DFT results

1. a-HfO2 surface, OH coverage 6.7 nm⁻², reaction O-H* + Zr(NMe2)4 → O-Zr(NMe2)3* + HNMe2 (first ligand exchange), 1.19 nm² surface cell: HSE06-D3(BJ)//r²SCAN+rVV10 (remark: r2SCAN+rVV10 missed its lab check on barriers; no saddle was found; one patch of a glass that a learned potential made; the barrier from the intact adsorbed state is unknown) overall barrier (largest rise from any state to a later one, desorption included) 0.74 eV